With GGA-PBEsol, we obtain for AgCu2AuSn2 in I4mm (external pressure of 4.5 GPa) a volumetric change of -4.092 %.

Calculations on GaBNP in P3m1 with r2SCAN+D3(BJ)-ATM yield a Debye characteristic temperature from elastic data of 779.9 K.

Calculations on Au5Sb in R32 (+0.8% biaxial strain in the (0001) plane) with PET-OMat-S (machine-learned potential) yield a volume per atom of 19 Å3/atom.

Calculations on Cd3ZnS2Se2 in Cm with r²SCAN yield a formation enthalpy of -0.8 eV per atom.

Calculations on HfSnSi2O8 in I-4m2 with SevenNet-0 (machine-learned potential) (remark: without LO-TO splitting) yield a highest Γ-point phonon frequency of 967 cm⁻¹.

Calculations on cubic VFeSb (fixed NbFeSb cell) with r²SCAN (remark: doubtful; without LO-TO splitting) yield a highest Γ-point phonon frequency of 228 cm⁻¹.

With HSE06@PBE, we obtain for Zn2GeSiN4 in Pc (+1.5% (010) biaxial strain) a calculated E_gap of 4.0 eV.

With Stillinger-Weber (force field), we obtain for HgZnSe2 in P3m1 (+2% strain applied along the [0001] axis) a volume per atom of 26 Å3/atom.

Calculations on Al2SeS in P-6m2 (+1.6% biaxial strain in the (0001) plane, other dimensions held) with PET-OMat-S+D3(BJ) (machine-learned potential) yield a lowest q = 0 optical phonon frequency ν_opt (minus sign if imaginary) of 21.26 cm⁻¹.

Calculations on SiGe in Ama2 with GW (G0W0@PBEsol) yield a calculated smallest direct gap of 0.897 eV.

Calculations on nickel disilicide (NiSi2) in Fm-3m (+2.4% (001) biaxial strain) with GGA-PBE yield a N(E) within ~0.2 eV of EF of 0.305 states/eV per atom, a ⟨vF⟩ of 6.783 10⁵ m/s, an E_strained − E_unstrained of 6.398 meV/atom and an average in-plane normal stress (+ tensile, − compressive) of 3.330 GPa.

With GGA-PBE, we obtain for Nb in Im-3m (+1.5% biaxial strain in the (001) plane, other dimensions held) a N(E) within ~0.2 eV of EF of 1.591 states/eV per atom, a ⟨vF⟩ of 5.321 10⁵ m/s, an E_strained − E_unstrained of 9.178 meV/atom and an average in-plane normal stress (+ tensile, − compressive) of 5.216 GPa.

With PBE+D3(BJ), we obtain for Cu2AsCl in P-6m2 (external pressure of 6 GPa) a unit cell dimension a of 4.005 Å, a c-axis lattice parameter of 15.18 Å, a mass density of 5.610 g/cm^3, an average nearest-neighbor distance of 2.272 Å, a shortest Cu–neighbor distance in the first coordination shell of 2.312 Å and a largest Cu–ligand distance in the first coordination shell of 2.514 Å.

With GGA-PBE, we obtain for Li4NbO4 in I4/m a volume per atom of 11 Å3/atom.

With GGA-PBEsol, we obtain for KFeCl3 in Pnma ((010) in-plane biaxial strain of +1.5%, no out-of-plane cell relaxation) a magnetic moment of 0.8 μ_B/atom.

Calculations on Mg2Cd4S3Se3 in P3m1 (external pressure of 6 GPa) with GLLB-SC yield an average electron effective mass of 0.20 m_0.

With HSE06@PBE, we obtain for a 2D sheet of Bi2AsSb3Se4Te5 a calculated smallest direct gap of 1.165 eV.

With LDA, we obtain for Al6PAs3Sb2 in Pmm2 (+2.4% axial strain along [010] at fixed cross-section) an average nearest-neighbor distance of 2.500 Å, a shortest Al–neighbor distance in the first coordination shell of 2.416 Å and a largest Al–ligand distance in the first coordination shell of 2.632 Å.

With revPBE, we obtain for Li3In in Fm-3m (fixed Li3Hg cell) a N(E) within ~0.2 eV of EF of 0.377 states/eV per atom, a ⟨vF⟩ of 8.814 10⁵ m/s, a modulus of rigidity (Hill average) of 20.45 GPa, an E_VRH of 52.17 GPa, an elastic stiffness constant C11 of 51.27 GPa and an elastic stiffness constant C12 of 32.57 GPa.

With PET-OMat-S (machine-learned potential), we obtain for Ta2Nb2CN3 in P4/mmm a compression modulus of 297 GPa.

With LDA, we obtain for rhombohedral nickel selenide (remark: doubtful: it includes the strain energy of another functional's geometry) a relative energy vs. the P4/nmm polymorph of -93.93 meV/atom.

With r²SCAN, we obtain for Zn2Ge in Fm-3m a N(E) within ~0.2 eV of EF of 0.177 states/eV per atom, a ⟨vF⟩ of 10.44 10⁵ m/s, a modulus of rigidity (Hill average) of 21.66 GPa, an E_VRH of 59.22 GPa, an elastic stiffness constant C11 of 92.72 GPa and an elastic stiffness constant C12 of 64.86 GPa.

Calculations on SnSiO4 in P-6m2 (fixed GeSiO4 cell) with GGA-PBE (remark: doubtful) yield a directionally averaged hole effective mass (harmonic mean) of 6.492 m_0.

With TASK, we obtain for copper aluminum disulfide (CuAlS2) in I-42d (fixed CuAlSe2 cell) a calculated smallest direct gap of 2.029 eV. Measurements on unstrained CuAlS2 (chalcopyrite, I-42d) find a band gap of 3.5 eV.

With PET-OMAD-S (machine-learned potential), we obtain for lithium niobate (LiNbO3) in P4/mbm a modulus of rigidity (Hill average) of 94.01 GPa, an E_VRH of 232.2 GPa, a relative energy vs. the R3c polymorph of 100.0 meV/atom, a Poisson's ratio (Voigt–Reuss–Hill average) of 0.235, a longitudinal acoustic velocity (polycrystalline average) of 7.882 km/s and a transverse sound velocity vt of the polycrystalline aggregate of 4.640 km/s. Measurements on LiNbO3 (R3c) find a shear modulus of 68 GPa, a Young's modulus of 170 GPa, a Poisson's ratio of 0.25 and a longitudinal speed of sound of 6570 m/s. Measurements on LiNbO3 (trigonal, R3c) find a transverse speed of sound of 3.777 km/s (single crystal, 293 K, Hill average of single-crystal constants, adiabatic, resonance).

With optB88-vdW, we obtain for ScB3N4 in Imm2 a formation enthalpy of -0.6 eV per atom.

Calculations on BaYSiH in P-6m2 with PET-OMat-S (machine-learned potential) yield a compression modulus of 42 GPa.

Calculations on TaSbO5 in Pmmm with GGA-PBEsol yield a formation enthalpy of -2.0 eV per atom.

Calculations on ZnSnO2 in P4mm with PBE+D3(BJ) (remark: doubtful) yield an average electron effective mass of 0.32 m_0.

Calculations on YSc2InN4 in R-3m (-3.6% strain applied along the [0001] axis) with HSE06 yield a calculated smallest direct gap of 2.730 eV.

Calculations on a sheet of CuZn2I6 with r²SCAN yield a CBM depth below vacuum of 5.6 eV.

Calculations on Pb2NbSnO6 in I4/m (on the lattice of Ba2NbSnO6) with GGA-PBEsol yield a N(E) within ~0.2 eV of EF of 0.165 states/eV per atom.